- clean anatase-TiO2(101) slab, surface Ti atom (bonded to 5 O, and to O of the adsorbate; 0.7 Å below the adsorbate-free surface's top heavy atom) beside intact adsorbed MeOH, at a coverage of 0.86/nm²: PBEsol ΔSCF on r²SCAN+rVV10 geometries (remark: its calibration, in a metal, may not carry over; less sure for a transition metal in a compound) Ti 2p3/2 binding energy (referenced to the vacuum level of the adsorbate-free surface, calibrated to one measured line) 463.02 eV
- bare TiN(100), surface Ti atom (bonded to 5 N, and to N of the adsorbate; 0.2 Å above the adsorbate-free surface's top heavy atom) beside the adsorbed product of the step Hf(NMe2)4 → Hf(NMe2)3* + NMe2*, coverage 0.86 per nm²: RPBE ΔSCF on r²SCAN+rVV10 geometries (remark: its lab check passed, but had no case like this; the program warned about the relaxation's electronic state; its calibration, in a metal, may not carry over; the product may have lower forms) Ti 2p3/2 BE (vs. E_F, one-point calibration to experiment) 455.18 eV
- clean C54-TiSi2(001) slab, surface Ti atom (bonded to 7 Si, and to F of the adsorbate; level with the adsorbate-free surface's top heavy atom) beside intact adsorbed SiF4, at a coverage of 0.64/nm²: PBEsol ΔSCF on r²SCAN+rVV10 geometries (remark: its lab check passed, but had no case like this; the thin slab distorts; the surface is metastable, as it has a lower form; its calibration, in a metal, may not carry over; a bond of the surface opens) Ti 2p3/2 BE (vs. E_F, one-point calibration to experiment) 454.09 eV
- HfO2 (monoclinic, (010) orientation) between TiN(001) electrode layers, Ti atom (bonded to 1 H at 1.71 Å and 6 N at 2.11 to 2.17 Å; bonded to the added H; 2.1 Å into the electrode from the electrode's outer plane) at interstitial H (3.1 Å into the electrode from the electrode's outer plane) in a stack: PBEsol ΔSCF on r²SCAN geometries (remark: atoms' shifts narrowly missed their lab check; one small model of the interface; the stack has a lower, rebuilt form) Ti 2p3/2 BE (vs. E_F, calibrated to one measured line) 455.31 eV, Ti 2p CLS vs. the average BE in the defect-free electrode interior -0.22 eV, Ti 2p initial-state shift with respect to the average binding energy in the electrode interior of the defect-free stack -0.26 eV, ΔE_B(Ti 2p), final-state component, with zero at the mean line inside the electrode of the defect-free stack 0.04 eV
- TiN(001)/monoclinic ZrO2(010)/TiN(001) capacitor with excess oxygen (5.5 atoms/nm²), Ti atom (bonded to 2 O at 1.81 to 2.21 Å and 4 N at 2.06 to 2.22 Å; 2.2 Å from the defect's centre; in the electrode's outer plane) at an N vacancy (in the electrode's outer plane) in a stack: PBEsol ΔSCF on r²SCAN geometries (remark: atoms' shifts narrowly missed their lab check; one small model of the interface; includes a wider rearrangement of the stack; atoms move off their sites) Ti 2p3/2 BE (vs. E_F, calibrated to one measured line) 456.24 eV, Ti 2p CLS vs. the average BE in the defect-free electrode interior 0.76 eV, Ti 2p initial-state shift with respect to the average binding energy in the electrode interior of the defect-free stack 0.58 eV, ΔE_B(Ti 2p), final-state component, with zero at the mean line inside the electrode of the defect-free stack 0.18 eV